Computed values

Formula; Symmetry; Functional; Lowest optical phonon at the zone centre (negative if imaginary) [cm⁻¹]
lithium gold telluride (LiAuTe); P63mc; PET-MAD-S 1.6 (machine-learned potential); 27.47
Ti3S2Se3Te; P3m1; rVV10; 23.08